Simulation summary

Q: What does HSE06 hybrid DFT give for MgLi2SiTe4 (#121)?
A: The volume is 30.2 Å³ per atom.

Q: What does SevenNet-0 (machine-learned potential) give for CuGe4 (P3121)?
A: The volume is 18.1 Å³ per atom.

Q: What does MACE-MPA-0 (machine-learned potential) give for Ba4TiRuO8 (#65)?
A: The volume is 15.9 Å³ per atom.

Q: What does CHGNet 0.3.0 (machine-learned potential) give for ScNiCoGe (#216) (at 15 GPa)?
A: The volume is 12.4 Å³ per atom.